Calculated properties

interstitial O in amorphous In-Ga-Zn oxide (In:Ga:Zn = 1:4:1), at a site where it rests at charge 0 as a peroxide ion, with O bonded to Ga at 1.91 Å, Zn at 1.94 Å, and O bonded to Ga at 1.86 Å, In at 2.26 Å, Fermi level at the conduction band minimum, against ½O2 / DD-PBE0 (remark: a learned potential made the glass; not checked against measurements, and a related check on crystals missed; one site in one model; includes a lasting rearrangement of the glass) / defect formation energy E^f[X^q] for q = 0: 1.00 eV